First-principles data

r²SCAN predicts that Mg2NiIr in Fm-3m has a ħω_p (intraband, unscreened) of 6.11 eV, a first (lowest) plasmon energy of 15.48 eV, a plasmonic quality factor −ε1/ε2 at 633 nm of 0.73, an opaque-surface solar absorptance α_sol of 33 %, a luminous transmittance of a 10 nm thick film of 32 % and an average interband ε₂ between 800 and 2500 nm of 32.